Calculated properties

Q: What does r2SCAN with semicore states give for an O atom (bonded to 3 In and 1 Ga at 1.88 to 2.36 Å) in amorphous multicomponent oxide with In, Ga and Zn cations in a mole ratio of 1:1:2 (melt-quench model no. 2, without defects) (remark: such values missed their lab check; a learned potential made the glass)?
A: The C_Q (e²qQ/h) of ¹⁷O is 1.63 MHz.

Task: estimate the DFT-r2SCAN result for an O atom (bonded to 2 Ga and 1 Zn; 3.72 Å from the defect) at interstitial H (charge +1; as a hydroxyl; nearest metals In at 2.6 Å, Zn at 2.7 Å, Zn at 2.7 Å, Zn at 2.7 Å and Ga at 3.3 Å) in a-InGaZnO₄ (low density, 5.24 g/cc) (remark: such values missed their lab check; a learned potential made the glass).
Answer: C_Q (e²qQ/h) of ¹⁷O 5.37 MHz and η (EFG) 0.31

Q: What does HSE06 on r2SCAN geometries give for an O atom (bonded to 3 Ga; 2.56 Å from the defect) at an O vacancy (charge 0; the missing O was bonded to 3 Ga; nearest metals Ga at 1.4 Å, Ga at 1.5 Å, Ga at 2.3 Å, Ga at 2.7 Å and Ga at 3.4 Å) in amorphous ternary oxide containing indium and gallium in a mole ratio of 1 to 5 (remark: such values missed their lab check; a learned potential made the glass; includes a lasting rearrangement of the glass)?
A: The C_Q (e²qQ/h) of ¹⁷O is 5.38 MHz.

Q: What does LAK on r2SCAN geometries give for an O atom (bonded to 1 In, 1 Ga and 1 Zn at 1.82 to 2.15 Å) in amorphous multicomponent oxide with In, Ga and Zn cations in a mole ratio of 2:1:1 (melt-quench model no. 1, without defects) (remark: such values missed their lab check; a learned potential made the glass)?
A: The C_Q (e²qQ/h) of ¹⁷O is 3.45 MHz.

Task: estimate the LAK on r2SCAN geometries result for an O atom (neighbours In at 2.13 Å (which has 5 O), In at 2.14 Å (5 O), In at 2.21 Å (6 O), In at 2.24 Å (6 O); 3.0 Å from the defect) at interstitial H (charge -1; as H on metal; nearest metals In at 2.0 Å, In at 2.0 Å, Zn at 2.4 Å, Zn at 2.8 Å and In at 3.6 Å) in amorphous multicomponent oxide with In, Ga and Zn cations in a mole ratio of 5:1:3 (remark: such values missed their lab check; a learned potential made the glass; usually not the lowest form at this charge).
Answer: C_Q (e²qQ/h) of ¹⁷O 1.89 MHz and η (EFG) 0.29

Task: estimate the HSE06 on r2SCAN geometries result for an O atom (bonded to 4 Zn at 1.91 to 1.99 Å) in amorphous multicomponent oxide with In, Ga and Zn cations in a mole ratio of 1:3:6 (melt-quench model no. 1, without defects) (remark: such values missed their lab check; a learned potential made the glass).
Answer: C_Q (e²qQ/h) of ¹⁷O 2.78 MHz

Q: What does HSE06 on r2SCAN geometries give for an O atom (bonded to 1 In and 3 Zn at 1.92 to 2.10 Å) in amorphous ternary oxide containing indium and zinc in a mole ratio of 1 to 5 (melt-quench model no. 2, without defects) (remark: such values missed their lab check; a learned potential made the glass)?
A: The C_Q (e²qQ/h) of ¹⁷O is -1.66 MHz.

Task: estimate the LAK on r2SCAN geometries result for an O atom (neighbours Ga at 1.90 Å (which has 5 O), Ga at 1.97 Å (3 O), Ga at 2.17 Å (5 O); 3.02 Å from the defect) at interstitial H (charge -1; as H on metal; nearest metals Ga at 1.5 Å, Ga at 2.3 Å, Ga at 3.0 Å, Ga at 3.4 Å and Ga at 3.5 Å) in Ga₂O₃ (amorphous) (remark: such values missed their lab check; a learned potential made the glass; usually not the lowest form at this charge; includes a lasting rearrangement of the glass).
Answer: C_Q (e²qQ/h) of ¹⁷O 3.71 MHz and η (EFG) 0.56

Task: estimate the LAK on r2SCAN geometries result for an O atom (bonded to 2 Ga and 1 Zn at 1.83 to 2.17 Å) in amorphous In-Ga-Zn oxide (In:Ga:Zn = 1:3:2) (defect-free, quenched sample 2) (remark: such values missed their lab check; a learned potential made the glass).
Answer: C_Q (e²qQ/h) of ¹⁷O 4.03 MHz

Task: estimate the DFT-r2SCAN result for an O atom (bonded to 3 In and 1 Ga; 3.83 Å from the defect) at interstitial H (charge -1; as a hydroxyl; nearest metals In at 2.5 Å, In at 2.6 Å, In at 2.8 Å, In at 2.8 Å and Zn at 3.4 Å) in amorphous In-Ga-Zn oxide (In:Ga:Zn = 10:1:1) (remark: such values missed their lab check; a learned potential made the glass; it may ionize in a larger cell; metals trap two of the electrons, and in HSE06 such forms are almost never as stable as charge +1).
Answer: C_Q (e²qQ/h) of ¹⁷O 2.38 MHz and η (EFG) 0.88

Task: estimate the HSE06 on r2SCAN geometries result for an O atom (bonded to 4 In; 2.34 Å from the defect) at an O vacancy holding one H (charge -1; as H on metal; the missing O was bonded to 2 In and 1 Zn; nearest metals In at 1.7 Å, In at 2.1 Å, Zn at 2.1 Å, In at 3.4 Å and In at 3.5 Å) in amorphous multicomponent oxide with In, Ga and Zn cations in a mole ratio of 4:2:3 (remark: such values missed their lab check; a learned potential made the glass; metals trap two of the electrons, and in HSE06 such forms are almost never as stable as charge +1).
Answer: C_Q (e²qQ/h) of ¹⁷O -1.66 MHz

Q: What does HSE06 on r2SCAN geometries give for an O atom (bonded to 1 In and 2 Ga at 1.87 to 2.20 Å) in amorphous ternary oxide containing indium and gallium in a mole ratio of 1 to 1 (melt-quench model no. 4, without defects) (remark: such values missed their lab check; a learned potential made the glass)?
A: The C_Q (e²qQ/h) of ¹⁷O is 3.77 MHz.

Q: What does LAK on r2SCAN geometries give for an O atom (bonded to 4 Zn; 3.12 Å from the defect) at interstitial H (charge -1; as H on metal; nearest metals Zn at 1.7 Å, Zn at 1.7 Å, Zn at 2.6 Å, Ga at 2.6 Å and Zn at 3.4 Å) in amorphous ternary oxide containing gallium and zinc in a mole ratio of 1 to 2 (remark: such values missed their lab check; a learned potential made the glass; usually not the lowest form at this charge)?
A: The C_Q (e²qQ/h) of ¹⁷O is -1.77 MHz.

Task: estimate the HSE06 on r2SCAN geometries result for an O atom (neighbours Ga at 1.85 Å (which has 4 O), Ga at 1.86 Å (4 O), Ga at 1.92 Å (4 O); 2.78 Å from the defect) at an O vacancy holding one H (charge +1; as H on metal; the missing O was bonded to 2 Ga and 2 Zn; nearest metals Ga at 1.9 Å, Zn at 2.0 Å, Zn at 2.3 Å, Ga at 2.4 Å and Ga at 3.2 Å) in amorphous ternary oxide containing gallium and zinc in a mole ratio of 5 to 1 (remark: such values missed their lab check; a learned potential made the glass).
Answer: C_Q (e²qQ/h) of ¹⁷O 6.13 MHz and η (EFG) 0.52

Task: estimate the DFT-r2SCAN result for an O atom (bonded to 3 In and 1 Zn at 1.94 to 2.38 Å) in amorphous multicomponent oxide with In, Ga and Zn cations in a mole ratio of 2:1:3 (melt-quench model no. 2, without defects) (remark: such values missed their lab check; a learned potential made the glass).
Answer: C_Q (e²qQ/h) of ¹⁷O 4.55 MHz and η (EFG) 0.69

Task: estimate the HSE06 on r2SCAN geometries result for an O atom (bonded to 2 In and 1 Ga; 3.97 Å from the defect) at interstitial H (charge +1; as a hydroxyl; nearest metals Ga at 2.4 Å, In at 2.6 Å, In at 2.9 Å, In at 2.9 Å and In at 3.1 Å) in amorphous multicomponent oxide with In, Ga and Zn cations in a mole ratio of 3:2:1 (remark: such values missed their lab check; a learned potential made the glass; includes a lasting rearrangement of the glass).
Answer: C_Q (e²qQ/h) of ¹⁷O 5.29 MHz